## InGaSb2 (I-42d)
DFT (PBEsol) results
bulk modulus: 47 GPa

## cubic YRu (No. 221)
hybrid DFT (HSE06) results
bulk modulus: 120 GPa

## tetragonal RhAu2Zn4 (No. 139)
DFT (PBEsol) results
bulk modulus: 138 GPa

## CdHg6Te7 (R3m)
DFT (PBEsol) results
bulk modulus: 42 GPa

## tetragonal Cu2ZnPbS4 (No. 121)
SevenNet-0 (machine-learned potential) results
bulk modulus: 62 GPa

## tetragonal BaRuCuGe2 (No. 119)
hybrid DFT (HSE06) results
bulk modulus: 62 GPa

## rhombohedral BaSr2H3O3Br3 (No. 146)
DFT (PBEsol) results
bulk modulus: 34 GPa

## AgNaCu2Se2 (P-3m1)
PET-OMat-S (machine-learned potential) results
bulk modulus: 45 GPa

## MnGe2SeTe2 (P3m1)
DFT (LDA) results
remark: not the ground state
bulk modulus: 60 GPa

## tetragonal Ti2ZnSn (No. 119)
DFT (PBEsol) results
bulk modulus: 116 GPa

## rhombohedral InGa3VSb5 (No. 160)
PET-OMat-S (machine-learned potential) results
bulk modulus: 43 GPa

## TaVN2 (P-6)
PET-OMat-S (machine-learned potential) results
bulk modulus: 302 GPa